formula & symmetry & case & theory & remark & result \\
\hline
SeSiTa2Te & P3m1, No. 156 & +2% uniaxial strain along [1-100], other dimensions held & rev-vdW-DF2 & - & electronic density of states near the Fermi level (within about 0.2 eV) 0.282 states/eV per atom; total energy per atom referenced to zero strain 3.631 meV per atom; uniaxial stress (tension positive) 2.684 GPa \\
Al2Au5Ca2 & P4/mmm, No. 123 & +0.5% biaxial strain in the (100) plane & MS2 & doubtful & electronic density of states near the Fermi level (within about 0.2 eV) 0.419 states/eV per atom \\
BFeY & P4/nmm, No. 129 & at 8 GPa & rMS-RPBEl & doubtful: it relaxed to a cell whose proportions differ from the given one's by over 8% & electronic density of states near the Fermi level (within about 0.2 eV) 0.637 states/eV per atom; electron spin polarization in an energy window around EF -24.85 %; largest single-site spin moment (m_max) 1.582 Bohr magnetons \\
La3Mg2Sn & Cmmm, No. 65 & +2.4% uniaxial strain along [010] & r2SCAN meta-GGA & - & electronic density of states near the Fermi level (within about 0.2 eV) 0.888 states/eV per atom; total energy per atom referenced to zero strain 1.906 meV per atom; uniaxial stress (tension positive) 0.765 GPa \\